Simulation summary

compound & symmetry & case & method & density of states within about 0.4 eV of the Fermi energy [states/eV per atom] & energy relative to the unstrained structure [meV per atom] & direction-averaged in-plane stress σ$_{ip}$ (positive for tension) [GPa] \\
\hline
Zr3Ti6CN2 & C2/m & +0.8% biaxial strain in the (001) plane & r2SCAN+SOC & 0.657 & 1.786 & 2.267 \\